Simulation summary

crystal; space group; system; functional; distance between the Ti-C neighbours that the load stretches most (at 12.5% tensile strain) [Å]
AlCTi₂; P6₃/mmc; MAX phase, uniaxial tension along [101̄0], all other stress components relaxed; r2SCAN; 2.295